compound  space group  system  theory  result
calcium yttrium gold germanide CaYAuGe  F-43m  (110) face, 5.0 Å thick film  DFT-r2SCAN  average nearest-neighbor distance 2.937 Å; geometric slab thickness excluding atomic radii 3.332 Å; smallest interatomic separation 2.843 Å
Y<sub>5</sub>Pd<sub>4</sub>Ga intermetallic  P4/mmm  (110) face, 7.4 Å thick film  DFT-r2SCAN  average nearest-neighbor distance 2.935 Å; geometric slab thickness excluding atomic radii 5.135 Å; smallest interatomic separation 2.800 Å
BaNi3  P63/mmc  (11-20) surface, 10.2 Å film  DFT-r2SCAN  average nearest-neighbor distance 2.459 Å; geometric slab thickness excluding atomic radii 9.038 Å; smallest interatomic separation 2.301 Å
La2Zr3Zn2  R3m  (11-20) surface, 10.2 Å film  DFT-r2SCAN  average nearest-neighbor distance 2.869 Å; geometric slab thickness excluding atomic radii 8.761 Å; smallest interatomic separation 2.681 Å
CrAl<sub>3</sub> intermetallic  -  (0001)-oriented film, roughly 9 Å in thickness, outermost Al sites occupied by Zn  DFT-PBEsol  average nearest-neighbor distance 2.630 Å; out-of-plane distance between the outermost atoms 6.903 Å; shortest interatomic distance between a substituted site and the remainder of the film 2.701 Å
molybdenum cobalt boride Mo<sub>2</sub>CoB<sub>2</sub>  Immm  (100) face, 7.9 Å thick film  DFT-r2SCAN  average nearest-neighbor distance 2.046 Å; geometric slab thickness excluding atomic radii 6.226 Å; smallest interatomic separation 1.643 Å
BaGaSbF  P4/nmm  (100) face, 9.6 Å thick film  DFT-r2SCAN  average nearest-neighbor distance 2.637 Å; geometric slab thickness excluding atomic radii 7.497 Å; smallest interatomic separation 2.547 Å
chromium gallium selenide CrGaSe<sub>3</sub>  P2<sub>1</sub>/m  two-dimensional structure, 2 monolayers  r²SCAN+rVV10  average nearest-neighbor distance 2.419 Å; out-of-plane distance between the outermost atoms 17.22 Å; average interlayer spacing 10.02 Å
gallium aluminum arsenide Ga<sub>3</sub>AlAs<sub>4</sub>  P3m1  (11-20) face, 10.0 Å thick film  DFT-r2SCAN  average nearest-neighbor distance 2.431 Å; geometric slab thickness excluding atomic radii 8.398 Å; smallest interatomic separation 2.394 Å
hafnium tantalum selenide Hf<sub>2</sub>TaSe<sub>6</sub>  R-3  two-dimensional structure, 2 monolayers  r²SCAN+D3(BJ)  average nearest-neighbor distance 2.618 Å; out-of-plane distance between the outermost atoms 9.414 Å; average interlayer spacing 6.233 Å
Sc5ZrRh6  Cmmm  (010) surface, 20.2 Å film  DFT-r2SCAN  average nearest-neighbor distance 2.747 Å; geometric slab thickness excluding atomic radii 18.38 Å; smallest interatomic separation 2.613 Å
strontium calcium germanide SrCaGe  P-62m  (10-10) face, 13.9 Å thick film  DFT-r2SCAN  average nearest-neighbor distance 3.085 Å; geometric slab thickness excluding atomic radii 13.43 Å; smallest interatomic separation 2.892 Å